Simulation summary

1. amorphous Al2O3 with 7.2 OH per nm², reaction O-H* + HfI4 → O-HfI3* + HI, 1.11 nm² cell, gas at 10 Pa: transition-state theory on HSE06-D3(BJ)//r2SCAN+rVV10 (remark: r2SCAN+rVV10 missed its lab check on sticking probabilities; a higher saddle may lie on the way; a lower path may exist; includes a surface proton's move; one patch of a glass that a learned potential made; other bonds change too; the slab has a lower form) log10(net TOF / s⁻¹) at 150 °C, without competing reactions -2.5, log10(net TOF / s⁻¹) at 250 °C, without competing reactions 1.0, log10(net TOF / s⁻¹) at 350 °C, without competing reactions 3.2, log10(net TOF / s⁻¹) at 450 °C, without competing reactions 3.8
2. amorphous SiO2 with 4.1 OH per nm², reaction [C2H5O]* + MoF6 → F* + [C2H5O]MoF5 at a full inhibitor layer of ethanol (bound by EtOH + OH* → C2H5O* + H2O; 3.4 per nm²), 1.45 nm² cell, gas at 10 Pa: transition-state theory on optB88-vdW//r2SCAN+rVV10 (remark: not checked against measurements; one patch of a glass that a learned potential made; the slab has a lower form; with estimated vibrations) log10(net TOF / s⁻¹) at 250 °C, without competing reactions -4.8, log10(net TOF / s⁻¹) at 400 °C, without competing reactions -3.8, log10(net TOF / s⁻¹) at 550 °C, without competing reactions -3.1
3. clean (0001) facet of Ru, reaction RuO4 → RuO3* + O* at a full inhibitor layer of trimethylamine (bound by NMe3 → C3H8N* + ½ H2; 3.2 per nm²), 1.57 nm² surface unit cell, gas-phase pressure of 10 Pa: transition-state theory on optB88-vdW//r2SCAN+rVV10 (remark: not checked against measurements; from a constrained structure, not a true saddle; with estimated vibrations) log10(net TOF / s⁻¹) at 150 °C, without competing reactions 4.1, log10(net TOF / s⁻¹) at 250 °C, without competing reactions 3.6, log10(net TOF / s⁻¹) at 350 °C, without competing reactions 3.1
4. a-Si3N4 with an areal density of 4.3 per nm² for NH2 and 4.3 per nm² for NH, reaction Ru(tmm)(CO)3 → Ru(tmm)(CO)2* + CO (Ru(tmm)(CO)3 = tricarbonyl(trimethylenemethane)ruthenium) at a full inhibitor layer of butyltrihydroxysilane (bound by Si(nBu)(OH)3 + NH2* → SiC4H11O3* + NH3; 3.4 per nm²), 1.16 nm² surface unit cell, gas-phase pressure of 10 Pa: transition-state theory on HSE06-D3(BJ)//r2SCAN+rVV10 (remark: not checked against measurements; from a constrained structure, not a true saddle; its edge-sharing tetrahedra may be unusually reactive; one patch of a glass that a learned potential made; the final products' energy is unknown; the slab has a lower form; with estimated vibrations) log10(net TOF / s⁻¹) at 150 °C, without competing reactions -48.4, log10(net TOF / s⁻¹) at 250 °C, without competing reactions -39.2, log10(net TOF / s⁻¹) at 350 °C, without competing reactions -32.9
5. amorphous HfO2 with 6.7 OH per nm², reaction [C4H12NSi]* + Ru(tmm)(CO)3 → [C4H12NSi]Ru(tmm)(CO)2* + CO (Ru(tmm)(CO)3 = tricarbonyl(trimethylenemethane)ruthenium) at a full inhibitor layer of bis(dimethylamino)dimethylsilane (bound by SiMe2(NMe2)2 + H* → SiC4H12N* + C2H7N; 1.7 per nm²), less one molecule per cell,, 1.19 nm² cell, gas at 10 Pa: transition-state theory on optB88-vdW//r2SCAN+rVV10 (remark: not checked against measurements; an unconfirmed saddle; one patch of a glass that a learned potential made; with estimated vibrations) log10(net TOF / s⁻¹) at 150 °C, without competing reactions -16.9, log10(net TOF / s⁻¹) at 250 °C, without competing reactions -13.6, log10(net TOF / s⁻¹) at 350 °C, without competing reactions -11.4
6. bare W(110), reaction [C2H3O2]* + Hf(MeCp)2Me(OMe) → Me* + [C2H3O2]Hf(MeCp)2(OMe)* (Hf(MeCp)2Me(OMe) = methoxo(methyl)bis(methylcyclopentadienyl)hafnium) at a full inhibitor layer of acetic acid (bound by AcOH → C2H3O2* + ½ H2; 7.4 per nm²), 1.48 nm² cell, gas at 10 Pa: transition-state theory on r2SCAN+rVV10 (remark: not checked against measurements; from a constrained structure, not a true saddle; the final products' energy is unknown; with estimated vibrations) log10(net TOF / s⁻¹) at 150 °C, without competing reactions -83.1, log10(net TOF / s⁻¹) at 250 °C, without competing reactions -68.2, log10(net TOF / s⁻¹) at 350 °C, without competing reactions -58.1
7. bare TiN(100) slab, reaction H2 → H* + H* (on the surface's metal atoms), 1.16 nm² surface unit cell, gas-phase pressure of 10 Pa: transition-state theory on rev-vdW-DF2//r2SCAN+rVV10 (remark: r2SCAN+rVV10 missed its lab check on barriers; assumes that the H is carried off) log10(net TOF / s⁻¹) at 150 °C, without competing reactions -10.1, log10(net TOF / s⁻¹) at 250 °C, without competing reactions -7.6, log10(net TOF / s⁻¹) at 350 °C, without competing reactions -5.8, log10(net TOF / s⁻¹) at 450 °C, without competing reactions -4.6